r²SCAN run on titanium disilicide (space group Fddd, No. 70), Ga dopant on a Si site, element-rich limits at μi = μi(pure element) or where a vacancy formation energy reaches zero, other compounds neglected (remark: not checked against measurements) finished: E_sol(Ga), Ti-rich, μ_Ga = E_bulk(Ga) = -0.32 eV, E_sol(Ga), Si-rich, μ_Ga = E_bulk(Ga) = 0.47 eV
PBEsol on r2SCAN geometries run on an extra Zn atom in amorphous CaMgSi2O6, charge +2, Fermi level at mid-gap, mean over cells' lowest sites (remark: not checked against measurements; a learned potential made the glass) finished: formation energy in the Zn-rich limit (bulk Zn reference) = 0.23 eV, formation energy with μ_Zn set to the energy of an isolated Zn atom = -1.35 eV
r²SCAN run on interstitial Na in amorphous TiSi2O6, +1 charge state, Fermi level at the middle of the gap, averaged over supercells using the most stable site in each (remark: not checked against measurements; a learned potential made the glass) finished: formation energy in the Na-rich limit (bulk Na reference) = -3.10 eV, formation energy with μ_Na set to the energy of an isolated Na atom = -4.17 eV
optB86b-vdW on r2SCAN geometries run on titanium(III) nitride (space group Fm-3m, No. 225), Au dopant on a Ti site, element-rich limits at μi = μi(pure element) or where a vacancy formation energy reaches zero, other compounds neglected (remark: not checked against measurements) finished: E_sol(Au), Ti-rich, μ_Au = E_bulk(Au) = 7.44 eV, E_sol(Au), N-rich, μ_Au = E_bulk(Au) = 4.92 eV